| compound | system | method | remark | highest optical phonon frequency at Γ [cm^-1] | expt. |
|---|---|---|---|---|---|
| perovskite potassium trifluoronickelate | (001) biaxial strain, ε∥ = +1.6%, ε⊥ = 0 | DFT-PBEsol | doubtful; without LO-TO splitting | 455 | unstrained KNiF3 (cubic perovskite, Pm-3m): highest zone-centre phonon 446 cm⁻¹ (infrared-active stretching mode, infrared spectroscopy) |